DFT results

Formula & System & Theory & Remark & Result \\
\hline
W(110) with adsorbed HCOOH and no other surface species or termination layer & coverage 0.88 per nm², intact & r²SCAN+rVV10 & - & net Bader charge of the adsorbate -1.07 e; adsorbate-induced work function change -0.55 eV \\
surface reaction Ti(CH$_3$)Br$_3$(a) → TiBr$_3$(a) + CH$_3$(a) over Al-terminated TiAl(110) (γ phase) & - & harmonic transition-state theory on optB88-vdW//rev-vdW-DF2 & the same calculation in rev-vdW-DF2 missed its lab check on barriers & log₁₀ of the forward rate constant k$_f$ (s⁻¹) at 200 °C 7.5; log₁₀ of the forward rate constant k$_f$ (s⁻¹) at 300 °C 8.6; log₁₀ of the forward rate constant k$_f$ (s⁻¹) at 400 °C 9.4; log10 k$_b$ (s⁻¹ per site, unit coverages) at 300 °C 9.3 \\
gaseous GeCl2(OH) & name: dichloro(hydroxo)germanium & ωB97M-V//ωB97X-D3(BJ) & not checked against measurements & vertical ionization potential 9.45 eV; adiabatic ionization energy (AIE) 8.24 eV; EA_v 2.48 eV; adiabatic electron affinity 3.57 eV; vertical detachment energy of the anion 4.39 eV \\
Ge-H cleavage reaction between the OH⁻ anion and SiGe in aqueous media (cluster model: GeH$_2$(SiH$_3$)-H) & 3 further explicit waters, etchant at 1 mol/L, direct path with no adduct & PBE0-D3(BJ)/SMD//B3LYP-D4 & this method missed its lab check & ΔG of the reactant complex vs. separated reactants (25 °C) 28.6 kJ mol⁻¹; Gibbs free energy of the intermediate (bond cleaved, new group on the central atom) relative to the separated reactants at 25 °C 112.5 kJ mol⁻¹; relative free energy of the second transition structure (H transfer) at 25 °C, with the sum of the isolated reactants set to zero 114.2 kJ mol⁻¹; Gibbs free energy change from the separated reactants to the product complex at 25 °C 26.6 kJ mol⁻¹ \\